LaCeO2S (P3m1) by r²SCAN => μ0M 0.12 T